[optB86b-vdW] Al2InPSb2 (No. 44): hole mass (harmonic mean over directions) = 0.157 m_e